First-principles data

Task: estimate the PBE0-D3(BJ) result for the gas-phase reaction Ti(NCO)(OMe)3 → Ti(OMe)3 + NCO (remark: not checked against measurements).
Answer: ΔrS(298 K, 1 bar) 181 J/(mol K)

Q: What does rev-vdW-DF2 on r²SCAN+rVV10 geometries give for the reaction Ge-Ge + H2S → Ge-SH + H-Ge of one molecule with one Ge-Ge bond in amorphous GeSe (at one 2.59 Å bond picked for a low transition state, with the attacked Ge bonded to 3 Se and 1 Ge, and the leaving Ge to 2 Se and 2 Ge at angles of 95°, 100° and 168° to the bond) (remark: barely checked against measurements; a learned potential made the glass; other bonds change too; probably about 0.2 eV too low, to judge by coupled cluster on molecules; a higher saddle may lie on the way)?
A: The transition-state energy relative to the gas-phase molecule and pristine glass is 1.09 eV and the barrier height from the molecule's lowest-energy configuration adjacent to the bond is 1.03 eV.

Task: estimate the r²SCAN+rVV10 result for the etch step *RuI + *I → RuI2(g) (the Ru is an adatom, and takes I from the terrace) on Ru(0001) with a terrace I density of 4.0 per nm² (1.01 nm² cell) (remark: not checked against measurements).
Answer: ΔEr for forming the adsorbed products, before they desorb 0.19 eV and E(adsorbed product, lowest form found) − E(reactant state) -0.33 eV

Task: estimate the HSE06 on r²SCAN geometries result for interstitial Mo in a bond-switching model of normal-density amorphous SiO2 (charge +2, Fermi level at mid-gap, mean over cells' lowest sites) (remark: not checked against measurements; the glass is a bond-switching model).
Answer: E_sol vs. isolated Mo atom -0.96 eV

Q: What does r²SCAN with half a core hole give for an O atom (of a hydroxyl; neighbours In at 2.10 Å (which has 5 O), In at 2.20 Å (6 O); H at 1.008 Å; 1.01 Å from the defect) at interstitial H (charge +1; as a hydroxyl; nearest metals Zn at 2.5 Å, In at 2.6 Å, In at 2.7 Å, Zn at 2.9 Å and In at 3.1 Å) in a-InGaZnO (In:Ga:Zn = 2:1:2) (remark: such values missed their lab check; a learned potential made the glass)?
A: The O K-edge XAS onset shift vs. the same atom in the defect-free structure is 1.49 eV and the O K-edge XAS centroid shift vs. the same atom in the defect-free structure is 1.58 eV.

Task: estimate the r²SCAN result for an In atom (bonded to 6 O; 3.90 Å from the defect) at interstitial H (charge +1; as a hydroxyl; nearest metals In at 2.7 Å, Zn at 2.9 Å, In at 3.0 Å, Zn at 3.0 Å and In at 3.0 Å) in amorphous In-Ga-Zn oxide (In:Ga:Zn = 2:2:1) (remark: not checked against measurements; a learned potential made the glass; includes a lasting rearrangement of the glass; without the cell's charged background, about 0.2 eV higher per unit of positive charge; with the core hole its sign may differ).
Answer: initial-state ΔBE(In 1s) vs. the In mean in the defect-free film -0.32 eV and In 1s binding energy shift in the initial-state approximation, relative to the same atom without the defect 0.06 eV

Task: estimate the PBEsol on r²SCAN+rVV10 geometries result for a free-standing (-111) film of 6 cation layers cut from monoclinic (P21/c) ZrO2 (bare, doped with 1 Sn for Zr per 44 Å² cell, dopants in the outermost cation layer) (remark: not checked against measurements).
Answer: solution energy (taking up rutile SnO2 and giving off monoclinic ZrO2) 0.144 eV per Sn and change in vacuum-level discontinuity on dopant incorporation (surface near the dopants minus remote surface) 0.05 eV

Q: What does ωB97M-V/SMD//B3LYP-D4 give for the second transition state in the aqueous cleavage of the Si-N bond of Si(CH3)(NH2)2-NHSiH3 (a cluster model of SiCN) by HO2⁻ (keeping its O-O bond) (3 further explicit waters, etchant at 1 mol/L, associative path; at this point: H transfer)?
A: The Wiberg bond index of the Si–N bond to the leaving group is 0.45, the IAO charge on the central Si atom is 1.63 e and the q_IAO(leaving N) is -1.05 e.

Task: estimate the r²SCAN result for a Zn atom (bonded to 4 O; 2.49 Å from the defect) at interstitial H (charge -1; as a hydroxyl; nearest metals Zn at 2.5 Å, Zn at 2.5 Å, Zn at 2.5 Å, Zn at 2.6 Å and Zn at 3.1 Å) in In-Zn-O in the amorphous phase (In:Zn at. ratio 1:5) (remark: not checked against measurements; a learned potential made the glass; it may ionize in a larger cell; metals trap two of the electrons, and in HSE06 such forms are almost never as stable as charge +1; without the cell's charged background, about 0.2 eV higher per unit of positive charge; with the core hole its sign may differ).
Answer: initial-state ΔBE(Zn 1s) vs. the Zn mean in the defect-free film -0.26 eV and Zn 1s binding energy shift in the initial-state approximation, relative to the same atom without the defect 0.15 eV

Task: estimate the r²SCAN result for a Ga atom (bonded to 5 O; 2.83 Å from the defect) at interstitial H (charge -1; as H on metal; nearest metals Ga at 1.6 Å, Ga at 1.8 Å, Ga at 2.8 Å, Ga at 2.8 Å and Ga at 3.0 Å) in Ga2O3 in the amorphous state (remark: such values missed their lab check; a learned potential made the glass; usually not the lowest form at this charge; includes a lasting rearrangement of the glass).
Answer: ⁷¹Ga QCC (C_Q) -13.9 MHz and asymmetry ηQ of the quadrupole coupling tensor 0.68

Q: What does HSE06 on r²SCAN geometries give for an O atom (bonded to 1 Ga and 2 Zn; 2.17 Å from the defect) at an O vacancy holding one H (charge +1; as H on metal; the missing O was bonded to 2 Ga and 1 Zn; nearest metals Ga at 2.1 Å, Zn at 2.4 Å, Ga at 2.5 Å, Ga at 2.6 Å and Zn at 3.2 Å) in amorphous Ga-Zn oxide (Ga:Zn = 2:1) (remark: such values missed their lab check; a learned potential made the glass)?
A: The ¹⁷O quadrupolar coupling constant C_Q is 6.19 MHz.

Q: What does harmonic transition-state theory on rev-vdW-DF2 give for the reaction Zr(CH3NCH2)(N(CH3)2)* → Zr(N(CH3)2)* + CH3NCH2* on Al-terminated D023-ZrAl3(110) (remark: this method missed its lab check on barriers)?
A: The log₁₀ of the forward rate constant kf (s⁻¹) at 200 °C is -1.5, the log₁₀ of the forward rate constant kf (s⁻¹) at 300 °C is 1.3, the log₁₀ of the forward rate constant kf (s⁻¹) at 400 °C is 3.2 and the log10 of the site-normalized backward rate constant in s⁻¹ at unit coverages, 300 °C is 8.8.

Task: estimate the HSE06 result for an O vacancy holding one H (charge 0; as H on metal; the missing O was bonded to 4 Ga; nearest metals Ga at 1.9 Å, Ga at 2.1 Å, Ga at 2.5 Å, Ga at 2.5 Å and Ga at 2.6 Å) in amorphous In-Ga oxide (In:Ga = 1:5) (remark: not checked against measurements; a learned potential made the glass; it may ionize in a larger cell).
Answer: Eq − ½(E_(q−1) + E_(q+1)) (> 0: charge state q never stable) 1.41 eV

Q: What does r²SCAN+rVV10 give for tetragonal (P42/nmc) HfO2 with Al on 9.38% of the cation sites and V on 9.38% of the cation sites (stress-free, one quasi-random Hf26Al3V3O64 cell) (remark: the tetragonal cell is distorted, and is tetragonal only on average)?
A: The unit-cell volume per cation site is 32.88 Å³.

Q: What does LAK on r²SCAN geometries give for BAs (F-43m) with Si on 3.12% of the As sites (1.1×10²¹ cm⁻³) (periodic array of neutral dopants, at the undoped r2SCAN lattice, no spin-orbit coupling) (remark: not checked against measurements)?
A: The impurity potential seen by holes 0.48 eV from EV at a crystal momentum transfer of 0.66 Å⁻¹ (rms matrix element × V_cell) is 43 eV Å³.

Task: estimate the RPBE result for diffusion of the pair of substitutional P and a vacancy on Si sites along the Σ5 (310)[001] symmetric tilt grain boundary in fluorite CoSi2 (remark: not checked against measurements; a lower path may exist).
Answer: ΔEm ([1-30]) 2.77 eV